Computed values

When the Ti(Nb) defect in wolframite-type scandium niobate (No. 13) is calculated with r2SCAN with HSE06 band edges (remark: further charges may be stable), the (+/−) defect level above the top of the valence band is 1.12 eV and the (+/−) defect level below the bottom of the conduction band is 4.00 eV.
When the Si(N) defect in sinoite (disilicon dinitride oxide) is calculated with r2SCAN with HSE06 band edges (remark: further charges may be stable), the (3+/2+) defect level above the top of the valence band is 1.11 eV, the (3+/2+) defect level below the bottom of the conduction band is 5.50 eV, the (2+/+) defect level above the top of the valence band is 1.13 eV and the (2+/+) defect level below the bottom of the conduction band is 5.48 eV.
When the V(Y) defect in Sr2YTaO6 (strontium yttrium tantalate) (No. 14) is calculated with r2SCAN with HSE06 band edges, the (3+/2+) defect level above the top of the valence band is 0.83 eV, the (2+/+) defect level above the top of the valence band is 1.23 eV, the (+/0) defect level above the top of the valence band is 1.38 eV and the (+/0) defect level below the bottom of the conduction band is 4.10 eV.
When the Cr(Zn) defect in CdZn4O5 (No. 119) (site 4e at 0 0 0.39) is calculated with r2SCAN with HSE06 band edges (remark: further charges may be stable), the (3+/2+) defect level above the top of the valence band is 0.10 eV.
We ran hybrid DFT (HSE06) on F on S's site in 3R-MoSeS (R3m) and found that its (+/0) defect level above the top of the valence band is 0.66 eV, its (+/0) defect level below the bottom of the conduction band is 0.70 eV, its (0/−) defect level above the top of the valence band is 1.35 eV and its (0/−) defect level below the bottom of the conduction band is 0.02 eV.
We ran r2SCAN+rVV10 with HSE06 band edges on the Cd(i) defect in Mg2Cd3Se5 (No. 119) (remark: further charges may be stable) and found that its (2+/+) defect level above the top of the valence band is 2.12 eV and its (2+/+) defect level below the bottom of the conduction band is 0.13 eV.
When the H(i) defect in AlGeP (No. 156) is calculated with DD-RSH-CAM, the (+/−) defect level above the top of the valence band is 0.68 eV and the (+/−) defect level below the bottom of the conduction band is 0.63 eV.
We ran r2SCAN with HSE06 band edges on the W(Sb) defect in ScTiSbO6 (No. 163) and found that its (+/0) defect level above the top of the valence band is 3.61 eV and its (+/0) defect level below the bottom of the conduction band is 0.83 eV.
We ran r2SCAN+rVV10 with HSE06 band edges on La on Hg's site in HgCd3Te4 (P-43m) (remark: further charges may be stable) and found that its (+/0) defect level above the top of the valence band is 1.11 eV.
When interstitial Ge in Bi2GeO5 (Cmc21) is calculated with r2SCAN with HSE06 band edges, the (3+/0) defect level above the top of the valence band is 2.65 eV and the (3+/0) defect level below the bottom of the conduction band is 1.12 eV.
When the H(i) defect in MgB12C2 (No. 74) is calculated with r2SCAN with HSE06 band edges, the (+/0) defect level above the top of the valence band is 1.56 eV, the (+/0) defect level below the bottom of the conduction band is 1.38 eV, the (0/−) defect level above the top of the valence band is 2.67 eV and the (0/−) defect level below the bottom of the conduction band is 0.27 eV.
We ran hybrid DFT (HSE06) on the Pt(i) defect in amorphous ZrO (atomic ratio Zr:O = 33.3:66.7) (mean over sites) (remark: this method failed its lab check; a learned potential made the glass) and found that its (3+/2+) defect level above the top of the valence band is 1.03 eV, its (3+/2+) defect level below the bottom of the conduction band is 4.18 eV, its (2+/+) defect level above the top of the valence band is 3.33 eV, its (2+/+) defect level below the bottom of the conduction band is 1.87 eV, its (+/0) defect level above the top of the valence band is 2.36 eV and its (+/0) defect level below the bottom of the conduction band is 2.85 eV.
We ran DD-RSH-CAM on Se vacancy in LaCuSe2 (P21/c) (site 4e at 0.41 0.11 0.72) (remark: further charges may be stable) and found that its (2+/0) defect level above the top of the valence band is 1.15 eV and its (2+/0) defect level below the bottom of the conduction band is 0.76 eV.
We ran DD-RSH-CAM on the H(i) defect in Na2Ge3P3 (No. 12) and found that its (+/−) defect level above the top of the valence band is 1.56 eV and its (+/−) defect level below the bottom of the conduction band is 0.34 eV.
We ran hybrid DFT (HSE06) on the Ni(V) defect in LaV2O6(IO3) (No. 57) (site 4c at 0.47 0.25 0) and found that its (2+/+) defect level above the top of the valence band is 0.28 eV, its (2+/+) defect level below the bottom of the conduction band is 3.67 eV, its (+/0) defect level above the top of the valence band is 1.80 eV and its (+/0) defect level below the bottom of the conduction band is 2.16 eV.
We ran hybrid DFT (HSE06) on the H(i) defect in monoclinic germanium phosphide and found that its (+/−) defect level above the top of the valence band is 0.87 eV and its (+/−) defect level below the bottom of the conduction band is 0.24 eV.